Computed values

Calculations on ordered Ba0.75Ca0.25HN in I4mm with TPSS yield a mean electron effective mass of 0.32 m_e. With PBEsol, we obtain for ordered Cs1.5K0.5AuAs0.5P0.5 in Pm a mean electron effective mass of 0.39 m_e. Calculations on scandium cobalt hydride (ScCoH6) in R-3m with TPSS yield a mean electron effective mass of 0.90 m_e. Calculations on the Rb-Mg-Bi compound RbMg4Bi3 in P4/mmm with TASK yield a mean electron effective mass of 0.40 m_e. With LDA, we obtain for ordered In0.4Ga0.2Al0.4N in R3m a mean electron effective mass of 0.14 m_e. With HSE06, we obtain for zirconium cobalt arsenide (ZrCoAs) in F-43m (remark: doubtful) a mean electron effective mass of 1.74 m_e. With MGGAC, we obtain for beryllium zinc cadmium telluride (BeZn2CdTe4) in P-42m a mean electron effective mass of 0.29 m_e. With HSE06, we obtain for Li4Br2IClF4 in Amm2 a mean electron effective mass of 1.99 m_e. Calculations on yttrium zinc tin nitride (Y2ZnSnN4) in Pm with r2SCAN yield a mean electron effective mass of 0.13 m_e. With r2SCAN, we obtain for ZrNbO4F in P2221 (remark: doubtful) a mean electron effective mass of 1.75 m_e. Calculations on CuAgZnSiSTe3 in P1 with rMS-RPBEl (remark: doubtful) yield a mean electron effective mass of 0.10 m_e. With r2SCAN, we obtain for ordered Ga0.2Al0.8N in Imm2 (remark: doubtful) a mean electron effective mass of 0.38 m_e.